Cl-terminated Si(100)-(2×1) (one Cl per dimer atom), O atom (in CH2O2; bonded to H and C) of reacted HCOOH (inserted into a surface Si-Si bond), surface concentration Γ = 0.85 nm⁻² by r2SCAN on r2SCAN+rVV10 geometries (remark: other products may be lower) → atoms-in-molecules (AIM) charge on O in the ground state -1.20 e, atoms-in-molecules (AIM) charge on O with the core vacancy present and its charge counted -0.73 e, Bader electron gain ΔN of the adsorbate in response to core ionization (overestimates the transferred charge) 0.27
the gas-phase dissociation OsOF2 → OsF2 + O by r2SCAN-D4//ωB97X-D3(BJ) (remark: not checked against measurements) → bond dissociation energy at 0 K 5.88 eV